Computed values

According to r²SCAN, an O atom (bonded to 1 Ga and 2 Zn; 2.10 Å from the defect) at interstitial H (charge -1; as a hydroxyl; nearest metals Zn at 2.3 Å, Ga at 2.5 Å, Ga at 3.1 Å, Zn at 3.4 Å and Ga at 3.4 Å) in amorphous gallium-zinc oxide (2:1 Ga:Zn) (remark: not checked against measurements; a learned potential made the glass; metals trap two of the electrons; without the cell's charged background, about 0.2 eV higher per unit of positive charge; with the core hole its sign may differ) has an initial-state O 1s binding-energy shift (relative to its element's mean in the defect-free film) of -0.69 eV and an initial-state O 1s binding-energy shift (relative to the same atom without the defect) of -0.45 eV.
According to rev-vdW-DF2, the band of the Si-O stretch of OH bonded to Si (the higher in wavenumber of 2 such; one mode per cell) at the reacting site after the step O-SiH3* + H2O → O-SiH2(OH)* + H2 (earlier: SiH3(NiPr2) binds at O-H and loses NiPr2 as HNiPr2) on (101) surface of α-cristobalite SiO2 with 4.9 Q³ silanols/nm² (1.6 nm² cell) (remark: not checked against measurements; the product may have lower forms) has an infrared intensity (per cell, field normal to the surface) of 110 km/mol.
According to harmonic transition-state theory on rev-vdW-DF2, the reaction (Cp)* → cyclo[CCHCHCHCH]* + H* on Al/Cu-terminated η2-CuAl(001) (axes b < c < a) (remark: this method missed its lab check on barriers) has a log10 of the forward rate constant in s⁻¹ (200 °C) of -0.6, a log10 of the forward rate constant in s⁻¹ (300 °C) of 1.7, a log10 of the forward rate constant in s⁻¹ (400 °C) of 3.4 and a log10 of the backward rate constant in s⁻¹ (300 °C, per site at unit coverages) of 2.1.
At the r²SCAN on HSE06 geometries level, Si_Al-Va_N in wurtzite AlN (charge -1, spin 1/2, about Cs symmetry, nucleus: Al with 4 N at 1.86 to 1.90 Å, 5.24 Å from the atom with the most spin, mean of 2 alike) shows a quadrupole coupling eQVzz/h of ²⁷Al of -2.37 MHz and a net spin on the atom (in its Voronoi cell) of 0.010 electrons.
At the rev-vdW-DF2 level, CoCl adsorbed on Co/Si-terminated CoSi(100) precovered with 8.5 Cl per nm² (1.17 nm² cell) (remark: the surface itself rearranges; the layer rearranges into a higher form than its reference, and a lower one may exist; an adsorbed state may be short-lived) shows a net Bader charge on the adsorbate of -0.33 e, a work function change on adsorption of 0.37 eV and a highest harmonic wavenumber of the adsorbate of 397 cm-1.
According to r²SCAN with semicore states, a Zn atom (bonded to 4 O at 1.92 to 2.05 Å) in amorphous gallium-zinc oxide (1:5 Ga:Zn) (defect-free, quenched sample 3) (remark: such values missed their lab check; a learned potential made the glass) has a quadrupole coupling C_Q of ⁶⁷Zn of -19.1 MHz.
According to LAK on r²SCAN geometries, an In atom (bonded to 6 O; 3.63 Å from the defect) at an O vacancy with one H 2.5 Å away (charge -1; as H on metal; the missing O was bonded to 3 In; the metals nearest to the vacant site are In at 1.7 Å, In at 2.0 Å, In at 2.5 Å, In at 3.3 Å and In at 4.0 Å) in amorphous In2O3 (remark: such values missed their lab check, which had only other elements; a learned potential made the glass; it may ionize in a larger cell; metals trap two of the electrons, and in HSE06 such forms are almost never as stable as charge +1) has a quadrupole coupling C_Q of ¹¹⁵In of -187 MHz.
At the HSE06 on r²SCAN geometries level, an O atom (bonded to 2 In and 1 Ga; 3.97 Å from the defect) at interstitial H (charge -1; as H on metal; nearest metals In at 1.9 Å, In at 1.9 Å, In at 2.4 Å, In at 3.1 Å and In at 3.2 Å) in amorphous In-Ga oxide (In:Ga = 3:1) (remark: such values missed their lab check; a learned potential made the glass; usually not the lowest form at this charge) shows a quadrupole coupling C_Q of ¹⁷O of -3.12 MHz.
At the r²SCAN level, a Ga atom (bonded to 4 O; 3.95 Å from the defect) at interstitial H (charge -1; as H on metal; nearest metals Zn at 1.7 Å, Zn at 1.7 Å, Ga at 2.6 Å, Ga at 3.1 Å and In at 3.3 Å) in a-InGaZnO (In:Ga:Zn = 1:4:1) (remark: not checked against measurements; a learned potential made the glass; usually not the lowest form at this charge; without the cell's charged background, about 0.2 eV higher per unit of positive charge; with the core hole its sign may differ) shows an initial-state Ga 1s binding-energy shift (relative to its element's mean in the defect-free film) of -0.19 eV and an initial-state Ga 1s binding-energy shift (relative to the same atom without the defect) of -0.04 eV.
According to ωB97X-D3(BJ), the transition state for the gas-phase protolysis reaction Ga(C2H5)2(OH) + H2O → Ga(C2H5)(OH)2 + C2H6 (singlet path) has a magnitude of the imaginary frequency of 1410 cm-1, a Ga-H distance (additional bond between the two reactants) of 1.83 Å, a Ga-H Mayer bond order (additional bond between the two reactants) of 0.13 and a total Hirshfeld charge on the first reactant's atoms of 0.04 e.
According to PBEsol ΔSCF on r²SCAN+rVV10 geometries, a C atom (in a molecule with no bond to the surface; bonded to 2 H, C and Ru; one of 2 alike) of intact adsorbed tricarbonyl(2,3-dimethylbutadiene)ruthenium on hydroxylated α-Al2O3(0001) (15.3 bridging OH/nm²) (coverage 0.73 per nm²) (remark: not checked against measurements) has a core-level C 1s binding-energy shift (relative to C bonded to 2 H, C and Ru in gaseous Ru(dmbd)(CO)3) of -1.35 eV.
According to HSE, N_i-O_i in Si-I (net spin 0 μB at charge +1 and 1 μB at charge 0) (remark: one charge is never the lowest (negative U); one vibration describes it poorly; such barriers missed their lab check, and real ones can be far lower) has a classical capture barrier from the configuration-coordinate curves (hole capture at charge 0) of 0.61 eV.